{"compound": "CuPbAsO4", "space_group": "P-1", "method": "DFT-PBEsol", "V/N [Å3/atom]": 15}
{"compound": "W2Mo2S5Te3", "space_group": "P3m1", "system": "Sb substituting for Te (site 3 of 3), 1 in 9", "method": "DFT-HSE06", "calculated HOMO-LUMO gap [eV]": 0.000}
{"compound": "Ru3RhAl4", "space_group": "I4/mmm", "system": "(100) facet, 10.5 Å thick", "method": "DFT-PBEsol", "calculated band gap [eV]": 0.0}
{"compound": "Sc6Au5Ag", "system": "(010)-cut slab, t_film ≈ 7 Å, surface ∥ parent {110}_cubic, outermost Au → Pd", "method": "DFT-HSE06", "remark": "doubtful", "mean density of states in a window of roughly ±0.2 eV centred on E_F [states/eV per atom]": 0.431}
{"compound": "2H-BaNiO3", "space_group": "P63/mmc", "system": "calcium replacing barium (Ca_Ba), 1-in-6 replacement", "method": "r²SCANh", "calculated largest E_g near the Fermi energy [eV]": 2.853, "calculated HOMO-LUMO gap [eV]": 2.853}
{"compound": "FePd9Ag2", "space_group": "P4/mmm", "system": "indium replacing silver (In_Ag), 1-in-4 replacement", "method": "mBEEF", "remark": "doubtful: it includes the strain energy of another functional's geometry", "substitution energy [eV]": -1.7}
{"compound": "stannite Cu2ZnSnS4", "system": "iron replacing tin (Fe_Sn), 1-in-4 replacement", "method": "r²SCAN+rVV10", "net magnetic moment of the simulation cell (spin only) [μ_B]": 4.022, "maximum spin magnetic moment on a single atom [μ_B]": 3.586}
{"compound": "CsRbCa2Bi2", "space_group": "P4mm", "method": "DFT-r2SCAN", "V/N [Å3/atom]": 44}
{"compound": "SrS2O6", "space_group": "R3", "system": "sheet, 2 layers", "method": "HSE06+D3", "electron affinity χ [eV]": 1.9}
{"compound": "ω-Ti", "system": "substitutional bismuth atom (Bi_Ti) (11-fold site), 1-in-36 replacement", "method": "MS1", "remark": "doubtful: it includes the strain energy of another functional's geometry", "substitution energy [eV]": 0.2}
{"compound": "PdFeOTe", "space_group": "P4/nmm", "system": "(101) facet, 10.5 Å thick", "method": "BEEF-vdW", "remark": "doubtful: the cells may differ in a second way, such as a distortion that only some of them made, so their differences needn't come from the stated change", "work function [eV]": 4.9}
{"compound": "CaYAgTe3", "space_group": "Cmcm", "method": "DFT-r2SCAN", "E_f [eV atom⁻¹]": -1.3}
{"compound": "CdSn4Se5", "space_group": "I4/mmm", "system": "(110) surface, 11.8 Å film", "method": "DFT-r2SCAN", "specific surface energy [J m⁻²]": 0.1}
{"compound": "Ta3W", "space_group": "R-3m", "system": "(0001) facet, 3.8 Å thick", "method": "r²SCAN+SOC", "mean density of states in a window of roughly ±0.2 eV centred on E_F [states/eV per atom]": 0.884}
{"compound": "MoFe2Pt3", "space_group": "P4/mmm", "system": "(110) facet, 3.8 Å thick", "method": "HSEsol", "spin polarization ratio near the Fermi energy [%]": -35.95, "maximum spin magnetic moment on a single atom [μ_B]": 3.600}
{"compound": "CuHgO2", "space_group": "C2/m", "method": "DFT-r2SCAN", "magnetization M [μB/atom]": 0.2}